[r²SCAN+rVV10] calcium gallium oxide Ca3GaO [Pm-3m], biaxially strained by +1.6% in the (001) plane (remark: doubtful: the k-mesh, or the interpolation on it, may be too coarse): volume per atom = 22 Å³ per atom
[r²SCAN+SOC] BaCaIr2Ge6 [Amm2], at 3 GPa: volume per atom = 20 Å³ per atom
[SevenNet-l3i5 (machine-learned potential)] Ti-Ag-Pt-Ga compound Ti2AgPtGa2 [P-6m2]: C44 = 22.70 GPa, ν_H = 0.423, longitudinal wave velocity of the polycrystalline aggregate = 4.156 km/s, transverse sound velocity v_t of the polycrystalline aggregate = 1.515 km/s, Debye temperature Θ_D from the average sound velocity = 203.4 K
[SevenNet-l3i5 (machine-learned potential)] Pt-Al compound PtAl4 [R-3m]: bulk modulus = 98 GPa
[GGA-PBEsol] ikunolite (Bi4S3): bulk modulus = 43 GPa
[rVV10] Rb2ZrCl6 (rubidium hexachlorozirconate) [R-3], biaxially strained by +3.6% in the (11-20) plane, cell otherwise fixed: calculated band-gap energy = 3.4 eV
[GGA-PBEsol] Ca-Zn-Ga-Al compound CaZn2GaAl [I-4m2]: formation energy = -0.3 eV atom⁻¹
[PET-MAD-S 1.6 (machine-learned potential)] cesium zinc thallium chloride CsZnTlCl4 [I4mm] (remark: without LO-TO splitting): ω_max(Γ) = 251 cm-1
[HSE] YCuOTe [P4/nmm], at the lattice parameters of LaCuOTe: calculated direct band gap = 2.139 eV
[mBEEF] Y3BiO4Se2 [Amm2]: electron effective mass m* = 0.96 m0
[r²SCAN] Gd3AlO [P-4m2]: formation energy = -1.4 eV atom⁻¹
[DFT-LDA] SrTe (strontium monotelluride) [P6_3/mmc] (remark: doubtful: it includes the strain energy of another functional's geometry): ΔE relative to the B1 phase = 61.82 meV per atom
[rMGGAC] NaAgGa2O4 [R-3m], 1 + 1 superlattice: optical transition energy (median) = 6.510 eV
[r²SCAN] yttrium indium oxide Y7InO12 [Pm]: lowest zone-center optical phonon frequency (negative if imaginary) = -69.02 cm-1, mean electronic dielectric constant ε_∞ = 4.489, directionally averaged long-wavelength refractive index = 2.119
[r²SCAN] AgInSe2 (AISe) [R-3m], under uniaxial strain of +0.75% in the [1-100] direction: lowest zone-center optical phonon frequency (negative if imaginary) = 28.67 cm-1
[PBEsol+D3] Sr4SbBiO [I4mm]: volume per atom = 30 Å³ per atom
[PET-OMat-S (machine-learned potential)] strontium ruthenium gallium arsenide SrRu2GaAs [I4mm]: maximum zone-centre phonon frequency ω_max of the modelled cell = 271.7 cm-1
[r²SCAN+D3(BJ)+SOC] Lu-Zr-Cu-Ga compound LuZrCu2Ga2 [P-6m2]: formation energy = -0.5 eV atom⁻¹
[PET-OMAD-S (machine-learned potential)] sodium barium tin chloride Na2BaSnCl6 [R3]: C44 = 9.11 GPa, ν_H = 0.348, longitudinal wave velocity of the polycrystalline aggregate = 3.160 km/s, transverse sound velocity v_t of the polycrystalline aggregate = 1.526 km/s, Debye temperature Θ_D from the average sound velocity = 167.0 K
[HISS+SOC] SrLaNaSSe2 [Cmcm]: volume per atom = 27 Å³ per atom
[rev-vdW-DF2] 2H-tantalum(IV) selenide, under uniaxial strain of +1.6% in the [1-100] direction: lowest zone-center optical phonon frequency (negative if imaginary) = 14.47 cm-1
[r²SCAN] Cs2TeBr6 [I4/mmm] (remark: without LO-TO splitting): ω_max(Γ) = 188 cm-1
[GGA-PBEsol] Zr2PdN [R-3m] (remark: doubtful): free-carrier plasma energy in the c direction = 2.459 eV, out-of-plane (c-axis) ρλ product = 28.22 10⁻¹⁶ Ω m²
[DFT-LDA] Ba2BN2I [R-3m] (remark: without LO-TO splitting): ω_max(Γ) = 1749 cm-1